Calculations on N2H4 adsorbed on amorphous Si3N4 with 4.3 NH2 and 4.3 NH per nm² (coverage 0.86 per nm², intact) with r2SCAN+rVV10 (remark: not checked against measurements; one small patch, and a learned potential made the glass; the surface is metastable, as it has a lower form) yield an E_slab+ads − E_slab − E_ads,free of -0.89 eV.
Calculations on Ru(EtCp)(dmpd) adsorbed on Ru(0001) precovered with 5.0 O per nm² (1.59 nm² cell, dmpd: 2,4-dimethylpentadienyl) with optB88-vdW//rev-vdW-DF2 (remark: the same calculation in rev-vdW-DF2 missed its lab check on clean surfaces) yield a chemisorption or physisorption energy (negative if bound) of -1.73 eV and a shift in adsorption energy vs. the clean surface (positive if weaker) of -0.24 eV.